amorphous 5:1:6 indium-gallium-zinc oxide, O atom (neighbours Ga at 1.88 Å (which has 4 O), Zn at 2.00 Å (4 O), Zn at 2.01 Å (4 O), Zn at 2.18 Å (4 O)), pristine, quenched model 1, 1 eV broadening, energies calibrated against the measured ZnO peak
functional: LAK with a full core hole on r2SCAN geometries
remark: such values missed their lab check; a learned potential made the glass
O K-edge XANES onset energy at σ = 0.25 Mb: 532.56 eV
O K-edge XAS centroid (528–548 eV): 538.50 eV
location of the 1st of 3 maxima in the O K-edge absorption cross-section: 534.5 eV
O K-edge absorption peak energy (2nd of 3 peaks): 536.9 eV
energy position of peak 3 of 3 in the O K-edge absorption spectrum: 546.8 eV

cleavage of oxygen from surface-bound WOF4, with WF4 and O both staying adsorbed, on tetragonal WSi2(112) terminated by silicon
functional: harmonic transition-state theory on rev-vdW-DF2
remark: this method missed its lab check on barriers; the surface itself rearranges; a lower path, on which other bonds change too, may exist; only an estimate, as no saddle converged
300 °C reverse rate constant per site at unit coverages, log10(k/s⁻¹): -4.4